First-principles data

formula	theory	remark	rate constant k(25 °C) per path for descent of the step by hopping [s⁻¹]	rate constant k(100 °C) per path for descent of the step by hopping [s⁻¹]	rate constant k(250 °C) per path for descent of the step by hopping [s⁻¹]	rate constant k(400 °C) per path for descent of the step by hopping [s⁻¹]
single Pt adatom at a close-packed step on Pt(100)	transition-state theory on PBEsol with r²SCAN+rVV10's prefactor	the same calculation in r2SCAN+rVV10 missed its lab check on barriers	4.6e-10	1.1e-05	1.0	570